a CaTiO₃-based perovskite alloy with 4 Bi on the Ca sublattice and 4 Sc on the Ti sublattice per 8 formula units (one quasi-random realization, no residual stress) was studied in LDA (remark: not checked against measurements; the perovskite cell's tilts and polarity may come from its cation order), where its ΔEf w.r.t. 0.5 CaTiO₃ + 0.5 BiScO₃ (both perovskite) equals 113.8 meV per formula unit.